Calculated properties

| Formula | Space group | Case | Method | ⁴⁷Ti isotropic hyperfine coupling constant [MHz] | Axial component of the ⁴⁷Ti hyperfine tensor, (A∥ − a_iso)/2 [MHz] | Nuclear quadrupole coupling constant C_Q of ⁴⁷Ti [MHz] | Spin density integrated over the atom's Voronoi cell [electrons] |
|---|---|---|---|---|---|---|---|
| rutile TiO2 | P42/mnm | Al on Ti's site next to a vacancy of O, charge +2, spin 1/2, about C1 symmetry, nucleus: Ti with 6 O at 1.86 to 2.08 Å, 4.31 Å from the atom with the most spin | DD-PBE0 on HSE06 geometries | -1.50 | -0.27 | -14.6 | 0.002 |